Computed values

When AgCuAl2O4 in P-6m2, hexagonal is calculated with r2SCAN, the electrons per atom (filled shells, O 2p) is 5.2 and the band centre from the valence band top (filled shells, O 2p) is -4.98 eV.